Simulation summary

According to r2SCAN, a neutral Sb-on-As antisite (site 5 of 5) in In6Ga2As5Sb3 (Cm, monoclinic) (32-atom supercell) has a computed energy gap between occupied and unoccupied states of 0.000 eV.
According to HSE06, substitutional P on the Te site in Rh2BiTe3 (P-3, trigonal) (site fraction 1/18) has a computed energy gap between occupied and unoccupied states of 0.000 eV.
At the Hartree-Fock level, substitutional Cu on the Sn site in 4H-SnS2 (P6_3mc, hexagonal) (site fraction 1/8) shows a computed energy gap between occupied and unoccupied states of 0.000 eV.
At the DD-r²SCANH level, substitutional As on the S site (site 4 of 4) in RbIn5S8 (C2/m, monoclinic) (site fraction 1/16) shows a computed energy gap between occupied and unoccupied states of 1.336 eV, a net spin magnetic moment per cell of 1 μB and a largest local magnetic moment (spin contribution) of 0.404 μB.